Computed values

Task: estimate the vdW-DF2 result for Te-site As in HfSe$_3$TaTe [P3m1] (1 in 4) (remark: doubtful: it includes the strain energy of another functional's geometry).
Answer: substitution energy 0.03 eV

Task: estimate the hybrid DFT (HSE06) result for N-site O (site 1 of 3) in AlGa$_3$N$_3$P [Pm] (1 in 12) (remark: doubtful: it includes the strain energy of another functional's geometry).
Answer: substitution energy -0.77 eV

Q: What does r2SCAN+rVV10 give for I substituting for Te (site 1 of 7) in W4STe7 [P3m1] (1 in 28) (remark: doubtful)?
A: The substitution energy is 0.76 eV.

Task: estimate the SevenNet-l3i5 (machine-learned potential) result for S-site O in zirconium monosulfide (ZrS) [P4/nmm] (1 in 16).
Answer: substitution energy -1.71 eV

Q: What does DFT (PBEsol) give for Hf-site Ta in AlHfPd$_6$ [P4/mmm] (1 in 4)?
A: The substitution energy is 1.13 eV.

Q: What does MACE-MPA-0+D3(BJ) (machine-learned potential) give for Al-site B in AlGa$_3$N$_2$P$_2$ [Amm2] (1 in 4)?
A: The substitution energy is 2.25 eV.

Task: estimate the DFT (PBEsol) result for Nb-site Mo in C$_2$N$_2$NbZr$_3$ [R-3m] (1 in 4).
Answer: substitution energy 1.31 eV

Task: estimate the DFT-LDA result for Ti-site vanadium (next to 4 Al and 8 Ti) in AlTi$_5$Zn$_2$ [I4/mmm] (1 in 20) (remark: doubtful: it includes the strain energy of another functional's geometry).
Answer: substitution energy 0.33 eV

Q: What does DFT (PBEsol) give for Ba substituting for Rb in RbKPdBr4 [Pmmm] (1 in 8)?
A: The substitution energy is -1.98 eV.

Q: What does DFT (r2SCAN) give for Ag substituting for Au in Rh3AuZn4 [Pmmm] (1 in 4)?
A: The substitution energy is 0.35 eV.

Task: estimate the TM result for O-site Cl (next to 1 Nb) in Mg$_3$Nb$_2$O$_8$ [C2/m] (1 in 16) (remark: doubtful: it includes the strain energy of another functional's geometry).
Answer: substitution energy 3.16 eV

Task: estimate the DFT (PBEsol) result for Sn substituting for As (site 4 of 4) in InGa6As7 [Imm2] (1 in 14).
Answer: substitution energy 1.38 eV